DFT results

1. B3PAsSb (No. 156): r2SCAN frequency of the lowest Γ-point optical mode (negative values denote imaginary frequencies) 107.6 cm⁻¹, orientation-averaged phonon thermal conductivity at room temperature 181.2 W/(m·K), κ_L (⊥ c, 300 K) 221.8 W/(m·K), c-axis lattice thermal conductivity at room temperature 99.88 W/(m·K), direction-averaged lattice contribution to the thermal conductivity at room temperature with every element isotopically pure 211.5 W/(m·K)
2. CsNaHgF6 (No. 156): r2SCAN (remark: doubtful: two programs disagree under PBEsol) volume per atom 19.0 Å³/atom
3. MgBePN3 (No. 8): PBEsol formation enthalpy -1.00 eV atom⁻¹
4. CsAlH2 (No. 63): WC volume per atom 22.8 Å³/atom